Simulation summary

Crystal, Space group, Method, Remark, Top optical phonon [cm⁻¹]
Zr5Pt3, P63/mcm, r2SCAN, without LO-TO splitting, 264
YMgScS₄, Imma, r2SCAN, without LO-TO splitting, 350
K2PbO2, P-1, r2SCAN, without LO-TO splitting, 513
MnGa2Te3S, P1, r²SCAN+rVV10, without LO-TO splitting, 314
columbite manganese niobate, -, r²SCAN+U, without LO-TO splitting, 863
Ba₆Mo₃O₁₄, P3, r²SCAN+U, has imaginary modes; without LO-TO splitting, 904
Ba₂AuP, R3m, r²SCAN+rVV10, without LO-TO splitting, 209
CaTi₄N₆, Cmcm, r2SCAN, without LO-TO splitting, 905